First-principles data

r2SCAN+rVV10 run on Ta2O5 in the amorphous state, reaction Ta-O + H2S → Ta-SH + H-O of one molecule with one Ta-O bond, product state at one 2.01 Å bond chosen for a low-energy transition state, attacked Ta bonded to 5 O, leaving O bonded to 3 Ta at 100° and 141° to that bond (remark: a learned potential made the glass; the attacked bond doesn't fully break; the product is barely a minimum) finished: Bader charge of the attacked Ta = 2.84 e, Bader charge of the leaving O = -1.31 e, Bader charge of the molecule's S = -0.38 e, Bader charge of the transferred H = 0.57 e